Li3CeY2S6 in C2/m, No. 12 | DFT-r2SCAN | volume per atom 21.2 Å3/atom
Hf4Rh12P in Im-3m | DFT-r2SCAN | plasma energy ħω_p 3.89 eV | √⟨v_F²⟩ 3.37 ×10⁵ m/s | figure of merit ρ0λ 12.8 ×10⁻¹⁶ Ω m²